Calculated properties

gas-phase DEA reaction BH(NH2)2 + e⁻ → B(NH2)2 + H⁻; r2SCAN-D4//ωB97X-D3(BJ) (remark: not checked against measurements); 0 K thermochemical threshold energy: 3.65 eV
adsorbed H2O2 on β-Si3N4(0001) with surface densities of 6.0 nm⁻² OH and 6.0 nm⁻² NH, adsorbed as the whole molecule, 0.67 per square nanometre; r2SCAN+rVV10 (remark: the surface is metastable, as it has a lower form); net Bader charge of the adsorbate: -0.01 e; adsorbate-induced shift of the vacuum level: -0.23 eV
thermal ALD of CuAl2 on Al-terminated θ-CuAl2(001) from Cu(acac)2, then Al(CH3)3, then H2, doses: 10 Pa for 2 s then 100 Pa for 10 s then 100 Pa for 10 s, with 5 s purges, acac: acetylacetonate; a mean-field microkinetic model on rev-vdW-DF2 (worse than guessing on published processes) (remark: this model missed its lab check; the precursor already loosens a ligand as it lands; the model has no sink for the precursor's carbon, so any that stays limits growth; saturation is unsure, as dense layers rebuild the surface; the cycles deposit an excess of the co-reactant's metal, with solid Al2O3 favoured; the co-reactant alone keeps depositing its own metal); net growth per cycle of aluminum at a deposition temperature of 400 °C: 3.5 atoms/nm²; net growth per cycle of copper at a deposition temperature of 400 °C: 0.095 atoms/nm²
the gas-phase dissociative ionization e⁻ + SbH2I → SbHI + H⁺ + 2 e⁻; PBE0-D3(BJ)//ωB97X-D3(BJ) (remark: not checked against measurements); 0 K thermochemical threshold energy: 16.21 eV
centrosymmetric orthorhombic HfO2 (Pbcn), in-plane lattice fixed to the polar phase's (001) plane at 0% biaxial strain, most stable orientation of this phase; LDA (remark: not checked against measurements); relative energy (polar Pca2_1 film = 0): 136.3 meV per formula unit
aqueous cleavage of the Si-H bond of SiH-H on an edge of a ten-atom cage cut from silicon and capped with H, as on a (100) face (a cluster model of silicon) by HF2⁻, 3 additional explicit H₂O, etchant at 1 mol L⁻¹, associative reaction path; r2SCAN-D4/SMD//B3LYP-D4 (remark: this method missed its lab check); ΔG(separated reactants → reactant complex) at 25 °C: 29.5 kJ mol⁻¹; free energy ΔG of the reaction intermediate referenced to infinitely separated reactants (adduct, 25 °C): 55.0 kJ mol⁻¹; ΔG‡ of TS2 (Si–H scission with H transfer, 25 °C) measured from the separated reactants: 76.9 kJ mol⁻¹; relative free energy of the product complex (PC) at 25 °C, with the sum of the isolated reactants set to zero: -39.3 kJ mol⁻¹
neutral Br atom interacting with a neutral Rh atom in vacuum, lowest-energy electronic solution found, classical scattering integral over the repulsive part of the pair potential, energy as ECM; scalar-relativistic Hartree-Fock (remark: not checked against measurements); momentum-transfer cross section at 100 eV: 4.59 Å²; momentum-transfer cross section at 300 eV: 2.97 Å²; momentum-transfer cross section at 1000 eV: 1.63 Å²; momentum-transfer cross section at 3000 eV: 0.852 Å²
CH3C(CH2)(CH3)NH2(a) → CH3C(CH)(CH3)NH2(a) + H(a) on the Ir(111) facet; RPBE//rev-vdW-DF2 (remark: not checked against measurements); ΔE_rxn (species adsorbed separately): -0.16 eV
wurtzite Al0.67Sc0.33N with 8.33% B on the cation sublattice, (0001) film, +1% biaxial strain, one Al28Sc16B4N48 SQS; r²SCAN (remark: the same calculation in r2SCAN+rVV10 missed its lab check); ordinary component of the high-frequency dielectric tensor, E ⊥ c: 5.11; high-frequency dielectric constant parallel to the c axis: 5.36
clean W(110), reaction WF6 → WF5* + F* (dissociative adsorption), A = 1.13 nm² per surface cell; rev-vdW-DF2//r2SCAN+rVV10 (remark: not checked against measurements); ΔE_ads before reaction (negative if bound): -1.66 eV; reaction energy ΔE, separated reactants → product: -3.03 eV; best-site reaction energy, separated reactants to product (best of the sites found): -3.10 eV
gas-phase reaction Co(MeCp)(cod) + NH3 → Co(NH2)(cod) + MeCpH, cod: 1,5-cyclooctadiene; transition-state theory on r2SCAN-D4//PBE0-D3(BJ) (remark: not checked against measurements; the saddle lies below the separated products; a ground state's spin is unsure; the products need a change of spin; the barrier from the reactants' complex may be much higher); base-10 logarithm of the per-molecule reaction rate in s⁻¹ at 200 °C and p(co-reactant) = 100 Pa: -18.9; base-10 logarithm of the per-molecule reaction rate in s⁻¹ at 300 °C and p(co-reactant) = 100 Pa: -15.1; base-10 logarithm of the per-molecule reaction rate in s⁻¹ at 400 °C and p(co-reactant) = 100 Pa: -12.4
Ru(CH3CH(CH2)CH3)F4(ad) → RuF4(ad) + CH3CH(CH2)CH3(ad) on RuAl(100) (Al-terminated); harmonic transition-state theory on r2SCAN+rVV10//rev-vdW-DF2 (remark: the same calculation in rev-vdW-DF2 missed its lab check on barriers; only an estimate, as no saddle converged); log10 of the forward rate constant in s⁻¹ at 200 °C: -2.3; log10 of the forward rate constant in s⁻¹ at 300 °C: 0.6; log10 of the forward rate constant in s⁻¹ at 400 °C: 2.6; log10(k_rev/s⁻¹) at 300 °C, per site at unit coverages: -2.0